First-principles data

cubic Rb₂LiCdF₆ (Fm3̄m, no. 225) | DFT (LDA) | density of states within about 0.4 eV of the Fermi level: 0.601 states/eV per atom
monoclinic Sr₆As₃P (Cm, no. 8) | N12 (remark: doubtful: it includes the strain energy of another functional's geometry) | energy of mixing from Sr3P2 and Sr3As2 in the P-3m1 structure: 3.147 meV/atom
chalcopyrite-type ZnSnSb₂, Zn-site Ta (Ta_Zn), 1 in every 8 substituted | DFT-PBEsol | substitution energy: 2.7 eV
tetragonal Ca₂MnPd₃As₄ (P4̄m2, no. 115) | r²SCAN+rVV10 | density of states within about 0.4 eV of the Fermi level: 0.353 states/eV per atom | spin polarisation near the Fermi level: 1.66 % | largest spin moment on one atom: 4.042 μB
monoclinic Fe₁₀GaAl₅ (C2, no. 5), neutral Fe vacancy (V_Fe) (11-fold site), 32-atom host supercell | DFT-r2SCAN (remark: doubtful: the cells may differ in a second way, such as a distortion that only some of them made, so their differences needn't come from the stated change) | mean outward shift of the defect site's first shell of neighbours: -0.066 Å | largest shift of a host atom: 0.634 Å
monoclinic GaAlPSb (Pm, no. 6), neutral P vacancy (V_P) (site 2 of 3), 24-atom cell, μ_i = μ_i(pure element) | DFT-r2SCAN | formation energy: 3.9 eV
orthorhombic PtCu₅Zn₆ (Immm, no. 71), neutral Cu antisite on the Zn site (Cu_Zn) (next to 7 Cu, 1 Pt and 4 Zn), 36-atom host supercell | HSE12s | density of states within about 0.4 eV of the Fermi level: 0.221 states/eV per atom
hexagonal Nb₃CN₂ (P6̄m2, no. 187), N-site O (O_N) (site 2 of 3), 1 in every 16 substituted | HISS | density of states within about 0.4 eV of the Fermi level: 0.280 states/eV per atom
RbLiPdF6 (P312) | r²SCAN+D3(BJ)-ATM | formation energy: -2.3 eV per atom
monoclinic HfTiVSe₆ (Cm, no. 8), isolated sheet, 1L | rVV10 | net magnetic moment: 0.1 μB per atom
trigonal Pt₅S₄Se₅Te (P3m1, no. 156), Pt-site Al (Al_Pt) (site 3 of 5), 1 in every 15 substituted | rVV10 | density of states within about 0.4 eV of the Fermi level: 0.272 states/eV per atom
cubic Nb₁₅Rh (Pm3̄m, no. 221), Nb-site Zr (Zr_Nb) (site 4 of 4), 1 in every 30 substituted | r²SCAN+SOC | density of states within about 0.4 eV of the Fermi level: 1.148 states/eV per atom
HfTa2Nb5N8 (P1), neutral N vacancy (site 7 of 8), 32-atom cell, from the pure elements | DFT-PBEsol (remark: doubtful: it relaxed to a cell whose proportions differ from the given one's by over 8%) | formation energy: 3.1 eV
InGa5Te3Se3 (Cm), sheet, 1 layer | vdW-DF-cx (remark: doubtful) | ionization potential: 5.3 eV
hexagonal BaAgP (P6₃/mmc, no. 194), (112̄0) face, 4.4 Å thin film | DFT-HSE06 | computed band gap: 1.2 eV
LiYbCu2P2 (P-3m1), (10-10) surface, 13.6 Å film | DFT-HSE06 | density of states within about 0.2 eV of the Fermi level: 0.344 states/eV per atom
cubic MoMnAs (F4̄3m, no. 216), (110) face, 5.9 Å thin film | PBEsol+SOC (remark: doubtful) | largest spin moment on one atom: 2.203 μB | largest orbital moment on one atom, in size: 0.020 μB
tetragonal Y₂CoAg (P4/mmm, no. 123), (110) face, 7.1 Å thin film | DFT-PBEsol (remark: doubtful) | density of states within about 0.2 eV of the Fermi level: 0.839 states/eV per atom
hexagonal Au₂Cu (P6̄2m, no. 189) | r²SCAN+SOC | density of states within about 0.4 eV of the Fermi level: 0.306 states/eV per atom
TaRhCu4 (F-43m) | MACE-MPA-0 (machine-learned potential) | Poisson's ratio (Hill average): 0.313 | longitudinal speed of sound in a polycrystal: 5.188 km/s | transverse speed of sound in a polycrystal: 2.708 km/s | elastic Debye temperature: 385.9 K
YNiZn3 (P21/m) | DFT (LDA) (remark: doubtful: it includes the strain energy of another functional's geometry) | formation energy: -0.3 eV per atom
orthorhombic Pd₆Au₅Al (Immm, no. 71), neutral Pd vacancy (V_Pd) (next to 1 Al, 7 Au and 5 Pd), 24-atom cell, μ_i = μ_i(pure element) | DFT-r2SCAN | formation energy: 1.0 eV
CoPdNi3 (R3m), (11-20) surface, 7.6 Å film | DFT-r2SCAN | net magnetic moment: 0.9 μB per atom
tetragonal SnPtO₄ (I4₁md, no. 109), (110) face, 11.6 Å thin film | r²SCAN+rVV10 | electron affinity: 6.4 eV